r2SCANh gives potassium silver gold phosphide (K4AgAuP2) (space group Cm) (remark: doubtful: it includes the strain energy of another functional's geometry) a relative energy taking the C2/m atomic ordering with 100% unlike-species pairs as zero of -2.769 meV per atom.